Computed values

Within ωB97M-V/SMD//B3LYP-D4 with no outer waters and a literature proton hydration energy, the dissociation step [Au(C2H7NO)(H2O)]⁺ = [Au(C2H7NO)(OH)] + H⁺ (aqueous) (ligand, in any protonation state: ethanolamine) (remark: this method missed its lab check; the method's mean absolute error on like measurements is 4.1 log units) is found to have a pKa (25 °C) of 3.7 and a ΔrG° at 25 °C of 20.9 kJ mol⁻¹. A vacancy–Ga defect pair (V(N)–Ga(Al)) in w-AlN (charge +2, spin 1/2, about Cs symmetry, nucleus: Ga with 3 N at 1.89 to 1.90 Å, part of the defect and with the most spin) was studied in r2SCAN on HSE06 geometries, where its ⁶⁹Ga quadrupole coupling constant equals 70.6 MHz and its site spin magnetisation (Voronoi-cell integration) equals 0.216 electrons. Within DD-PBE0 on HSE06 geometries, Sn on Ga's site next to Zn on Ga's site in beta-Ga2O3 in C2/m (charge +1, spin 1/2, on the Ga site with 4 O at a mean 1.84 Å and the Ga site with 6 O at a mean 2.00 Å, about Cs symmetry, nucleus: Zn with 4 O at 1.87 to 2.02 Å, part of the defect, 2.02 Å from the atom with the most spin) (remark: the isotropic part lacks core polarization) is found to have an isotropic hyperfine coupling constant of ⁶⁷Zn of -20.1 MHz and a Zn-67 anisotropic HFCC A_dip (A∥ = A_iso + 2A_dip) of 3.04 MHz. an adlayer of dmap on Al/Cu-terminated θ-CuAl2(101) (1.88 nm² cell, dmap: 1-dimethylamino-2-propoxide) was studied in optB88-vdW//rev-vdW-DF2 (remark: not checked against measurements; the surface itself rearranges; a forced packing, past saturation), where its adsorbate formation energy, averaged over the adlayer at 4.8/nm², with respect to CH4(g), H2O(g), NH3(g) and H2(g) equals 3.29 eV. The recoil ejection of ZrCl3 from the surface of m-ZrO2(-111) surface, modified from bare by replacing O with 2 Cl (5.3 nm⁻²) (kick along the outward normal to the group ZrCl3 as a whole, which has 3 Zr-Cl bonds to the surface and whose Zr lies 1.59 Å below the highest atom, 1.33 nm² cell at 0 K) was studied in r2SCAN molecular dynamics (remark: not checked against measurements; may be off, as the trajectory didn't conserve energy well), where its est. post-escape outward K.E. of ZrCl4 (recoil energy 2.031 eV) equals 0.01 eV. Within HISS, a vacancy–F defect pair (V(O)–F(O)) in sapphire (Al2O3) (net spin 0 μB at charge +3 and 1 μB at charge +2, in a metastable form at charge +3) (remark: the pair isn't bound at some charges; such values missed their lab check) is found to have a 0 K emission peak width (FWHM) for capture of a CBM electron by the +3 charge state of 0.78 eV and a photoluminescence linewidth at 0 K for recombination of a valence-band hole with the defect in charge state +2 of 0.79 eV. Within harmonic transition-state theory on optB88-vdW//rev-vdW-DF2, the dissociation of adsorbed Hf(NH2)Br4 into adsorbed Hf(NH2)Br3 and Br on the Hf/N-terminated HfN(100) surface (remark: the same calculation in rev-vdW-DF2 missed its lab check on barriers) is found to have a log₁₀ of the forward rate constant kf (s⁻¹) at 200 °C of 7.6, a log₁₀ of the forward rate constant kf (s⁻¹) at 300 °C of 8.5, a log₁₀ of the forward rate constant kf (s⁻¹) at 400 °C of 9.1 and a common logarithm of the rate constant of the back reaction in s⁻¹ per site, at 300 °C and unit coverages of 2.8. Within LDA, KNbO3 in its perovskite form ((111) film at 0% biaxial strain, space group R3m, pseudocubic axes a ≤ b ≤ c, single domain at 0 K and fixed strain) (remark: the same calculation in r2SCAN+rVV10 missed its lab check; functionals give different space groups; the cell is polar, so this may be a frozen ferroelectric's response) is found to have an orientationally averaged static dielectric constant of 79.6, a total (electronic + ionic) out-of-plane dielectric constant of 89.9, a static dielectric constant along a of 87.8, a b-axis static dielectric constant of 75.5 and a static relative permittivity along the c axis of 75.5. Within optB88-vdW//rev-vdW-DF2, the reaction TaCp2* → Ta(Cp)* + (Cp)* on N-terminated ε-TaN(10-11) (remark: this method puts whole depositions too far uphill) is found to have a reaction energy with each species adsorbed separately of -0.21 eV. An O atom (bonded to 3 Ga; 3.24 Å from the defect) at an O vacancy holding one H (charge -1; as H on metal; the missing O was bonded to 1 In and 2 Ga; nearest metals Ga at 1.7 Å, In at 1.8 Å, Ga at 2.2 Å, Ga at 3.2 Å and Ga at 3.3 Å) in amorphous In-Ga oxide (In:Ga = 1:5) was studied in HSE06 on r2SCAN geometries (remark: such values missed their lab check; a learned potential made the glass; metals trap two of the electrons, and in HSE06 such forms are almost never as stable as charge +1), where its ¹⁷O C_Q equals 5.01 MHz. An In atom (bonded to 5 O at 2.10 to 2.28 Å) in amorphous indium gallium zinc oxide with an atomic ratio of In:Ga:Zn = 2:1:3 (defect-free, quenched sample 7) was studied in HSE06 on r2SCAN geometries (remark: such values missed their lab check, which had only other elements; a learned potential made the glass), where its ¹¹⁵In NQCC (C_Q) equals 185 MHz. Within HSE06 on r2SCAN geometries, a Zn atom (bonded to 4 O at 1.91 to 2.08 Å) in amorphous In-Ga-Zn oxide (In:Ga:Zn = 2:1:2) (defect-free, quenched sample 6) (remark: such values missed their lab check; a learned potential made the glass) is found to have a QCC C_Q for Zn-67 of 18.7 MHz. Within r2SCAN+rVV10, interstitial O near the interface of amorphous HfO2 on monolayer MoS2 (3.7 Å into the amorphous HfO2 from interface 2, bonded to 1 Hf + 1 O at charge +1, bonded to 3 Hf at charge -2, Fermi level at the VBM of monolayer MoS2, against O2 molecules) (remark: one site in one model; not converged with the cell's size; its depth differs with its charge; not checked against measurements) is found to have a ΔHf (q = -1) of 1.91 eV. Within PBEsol, anatase TiO2 with 1 Bi for Ti and 1 interstitial H in 16 formula units (lowest arrangement found, stress-free, space group Pm, the ideal anatase cell's axes a ≤ b) (remark: not checked against measurements; includes local shifts around the defects) is found to have a mean Ti polar displacement along the a axis of 0.000 Å, an avg. Ti polar shift ∥ b of 0.000 Å, a polar displacement parallel to c averaged over titanium sites of 0.016 Å and an ionic polarisation using formal charges of 3.5 μC cm⁻². An O atom (bonded to 1 Ga and 3 Zn; 3.35 Å from the defect) at interstitial H (charge -1; as a hydroxyl; nearest metals Zn at 2.3 Å, Zn at 2.5 Å, Zn at 2.6 Å, Zn at 2.6 Å and Ga at 2.8 Å) in amorphous Ga-Zn oxide (Ga:Zn = 1:1) was studied in HSE06 on r2SCAN geometries (remark: such values missed their lab check; a learned potential made the glass; metals trap two of the electrons), where its ¹⁷O C_Q equals 4.94 MHz. the reaction N2O* → NO* + N* on Ru(0001) precovered with 1.3 dmpd per nm² (1.59 nm² cell, dmpd: 2,4-dimethylpentadienyl) was studied in optB88-vdW//rev-vdW-DF2 (remark: the same calculation in rev-vdW-DF2 missed its lab check on clean surfaces' barriers; the clean surface's value is doubtful; the clean surface's cell may differ in width), where its change in transition-state energy from the clean surface, with both energies relative to the gas equals -0.18 eV.